Simulation summary

amorphous Mg45Hf31Zr24 oxide / r²SCAN+rVV10 (remark: a learned potential made the glass) / harmonic heat capacity at 100 K: 0.159 J/g·K / harmonic heat capacity at 150 K: 0.253 J/g·K / harmonic heat capacity at 200 K: 0.328 J/g·K / harmonic heat capacity at 250 K: 0.384 J/g·K / harmonic heat capacity at 300 K: 0.424 J/g·K / harmonic heat capacity at 400 K: 0.475 J/g·K